hydroxylated anatase TiO2(001), with 4.7 terminal OH per nm², C atom (bonded to O and 2 C; one of 2 alike) of intact adsorbed acetylacetone (enol), coverage 0.78 per nm²
functional: r2SCAN on r2SCAN+rVV10 geometries
remark: the real surface's full reconstruction is left out
Bader atomic charge q(C) in the electronic ground state: 0.74 e
initial-state C 1s CLS range over like atoms (max − min): 0.07 eV

wurtzite GaN in P63mc, No. 186, Be_Ga–In_Ga center, charge 0, spin 1/2, about C1 symmetry, nucleus: In with 4 N at 2.10 to 2.12 Å, part of the defect, 3.82 Å from the atom with the most spin
functional: DD-PBE0 on HSE06 geometries
Voronoi atomic spin population ρ: 0.000 electrons

wurtzite AlN with Zn on 16.7% of the cation sites and Ti on 16.7% of the cation sites, (0001) film at -3% biaxial strain, one quasi-random Al32Zn8Ti8N48 cell, uniform polarization reversal through the layered hexagonal structure
functional: r2SCAN+rVV10
remark: this method missed its lab check; real films switch at far lower fields
Ec,int from the path's maximum slope, forward direction: 45.3 MV/cm
intrinsic coercive field from the maximum slope of the switching path, backward: 43.5 MV/cm

(101) surface of α-cristobalite SiO2 with 4.9 Q³ silanols per nm², reaction O-In(NMe2)2* + NH3 → O-In(NH2)(NMe2)* + HNMe2 (co-reactant's ligand exchange; following O-H* + In(NMe2)3 → O-In(NMe2)2* + HNMe2; the grafted In is bonded to one O and one OH of the surface), periodic cell with a 1.63 nm² cross section
functional: HSE06-D3(BJ)//r2SCAN+rVV10 with a ωB97M-V cluster correction
remark: r2SCAN+rVV10 missed its lab check on barriers; a barrierless path may exist; a higher saddle may lie on the way; a lower path may exist; the saddle covers only a later part of the step; the saddle covers only part of the step; the starting surface has a lower form
backward activation energy from the adsorbed product complex: 0.15 eV